Computed values

| crystal | system | functional | remark | interaction energy (0.15 Å apart) [eV] | interaction energy (0.2 Å apart) [eV] | interaction energy (0.25 Å apart) [eV] | interaction energy (0.3 Å apart) [eV] | interaction energy (0.35 Å apart) [eV] | interaction energy (0.4 Å apart) [eV] |
|---|---|---|---|---|---|---|---|---|---|
| Cl–Ca pair (neutral atoms, isolated) | lowest-lying state found, measured from the free-atom dissociation limit | scalar-relativistic ωB97M-V | not checked against measurements | 11746.6 | 6747.3 | 4317.3 | 2940.8 | 2019.5 | 1432.3 |